Pd4Au3Ga2 (C2/m) | r²SCAN | R at λ = 450 nm 46 % | R at λ = 550 nm 55 % | R at λ = 633 nm 62 % | R at λ = 650 nm 64 %
Co2Ta9S6 (P-62m, #189) | r²SCAN | ρ × λ (worst axis) 93.9 ×10⁻¹⁶ Ω m²
Na3Mn2InSe6 (C2/m, #12) | r²SCAN | formation energy from the elements -0.99 eV atom⁻¹
Sc3ZrC2S2 (P3m1) | r²SCAN (remark: metallic, and in good metals electrons carry most of the heat) | bulk/shear modulus ratio 1.37 | longitudinal sound velocity 8.15 km/s | S-wave velocity V_S 4.96 km/s | v_m 5.48 km/s | Debye temperature θ_D 656 K | κ_ph,min 1.6 W/m·K